Calculated properties

compound & space group & method & magnetic moment [Bohr magnetons per atom] \\
\hline
FeTa3(PO4)6 & #146 & r²SCAN+U & 0.15 \\